Computed values

Calculations on orthorhombic Cs<sub>2</sub>LiSb (space group Cmcm) with HSE06 yield a calculated largest energy gap near the Fermi level of 1.484 eV and a calculated highest occupied to lowest unoccupied eigenvalue gap of 1.484 eV.
With HSE06, we obtain for V substituting for Cd in Cd2HgTe3 (space group C2) (5.56% V) (remark: doubtful) a calculated largest energy gap near the Fermi level of 1.249 eV and a calculated highest occupied to lowest unoccupied eigenvalue gap of 1.249 eV.